Compound; Symmetry; System; Functional; Remark; E_f [eV atom⁻¹]
MoReS4; Pc; sheet, 1 layer; TM; doubtful: it includes the strain energy of another functional's geometry; -0.65
potassium manganese hydride (K₂MnH₆); Fm3̄m; -; DFT-LDA; doubtful: it includes the strain energy of another functional's geometry; -0.14
YSc₂Ni₃ intermetallic; P4/mmm; -; DFT-LDA; doubtful: it includes the strain energy of another functional's geometry; -0.45
Ta3NbMo2; P4/mmm; -; SG4; doubtful: it includes the strain energy of another functional's geometry; -0.12
Ag2Cu7; Immm; -; MACE-MPA-0 (machine-learned potential); -; 0.05
copper chromium oxide (CuCrO₄); Cmcm; -; DFT (PBEsol); -; -1.37
Ca₂AuGa intermetallic; Amm2; -; OFR2; doubtful: it includes the strain energy of another functional's geometry; -0.60
Ba₂SrMnSO₅; I4mm; -; DFT (PBEsol); -; -2.04
strontium zinc arsenide (SrZn₂As₂); I4/mmm; -; DFT (r2SCAN); -; -0.74
Cr₄Ru intermetallic; I4/m; -; DFT (r2SCAN); doubtful: the reference from which the result counts may be unsound; 0.27
V3WC4; Fmm2; -; DFT (PBEsol); -; -0.15
BaEu₃H₄Cl₄; I4mm; -; hybrid DFT (HSE06); -; -1.68